r²SCAN predicts that Sc3Ga3AlN7 (Cm) has an average nearest-neighbor distance at the 6-coordinate Ga site of 2.165 Å. PBE+D3(BJ) predicts that monoclinic Ga<sub>4</sub>S<sub>3</sub>Se<sub>3</sub> (P2/m) has an average nearest-neighbor distance at the 6-coordinate Ga site of 2.569 Å. PBE+D3(BJ) gives AuGaCl4 (C2/m) an average nearest-neighbor distance at the 6-coordinate Ga site of 2.408 Å. r²SCAN gives YScGaN3 (C2/m) an average nearest-neighbor distance at the 6-coordinate Ga site of 2.245 Å. PBE+D3(BJ) gives monoclinic Ga<sub>4</sub>Se<sub>3</sub>Te<sub>3</sub> (P2/m) an average nearest-neighbor distance at the 6-coordinate Ga site of 2.738 Å. GGA-PBE predicts that monoclinic Cu<sub>3</sub>Ga<sub>2</sub>AlO<sub>6</sub> (C2/m) has an average nearest-neighbor distance at the 6-coordinate Ga site of 2.017 Å. r²SCAN predicts that monoclinic Y<sub>3</sub>Sc<sub>2</sub>Ga<sub>3</sub>N<sub>8</sub> (Cm) has an average nearest-neighbor distance at the 6-coordinate Ga site of 2.345 Å. r²SCAN gives monoclinic Ga<sub>3</sub>InAlN<sub>5</sub> (Cm) an average nearest-neighbor distance at the 6-coordinate Ga site of 2.142 Å. GGA-PBEsol predicts that monoclinic GaAlN<sub>2</sub> (Pm) has an average nearest-neighbor distance at the 6-coordinate Ga site of 2.092 Å. GGA-PBEsol predicts that monoclinic GaCu<sub>2</sub>InO<sub>4</sub> (C2/m) has an average nearest-neighbor distance at the 6-coordinate Ga site of 2.021 Å. LDA gives monoclinic YGa<sub>2</sub>AlN<sub>4</sub> (P2/m) an average nearest-neighbor distance at the 6-coordinate Ga site of 2.154 Å. LDA gives monoclinic Sc<sub>3</sub>In<sub>2</sub>GaN<sub>6</sub> (C2/m) an average nearest-neighbor distance at the 6-coordinate Ga site of 2.171 Å.